Calculated properties

With r2SCANh, we obtain for Nb3Al5Ga6MgO24 (Cm) a volume per atom of 10.9 Å³ per atom.

Calculations on V6IrSi (F4132) with DFT-r2SCAN yield a volume per atom of 13.1 Å³ per atom.

Calculations on SnZnAg2S4 (I-4) with r2SCAN+rVV10 yield a volume per atom of 22.6 Å³ per atom.

With r2SCAN+rVV10, we obtain for Bi2Nb (I4/mcm) a volume per atom of 24.4 Å³ per atom.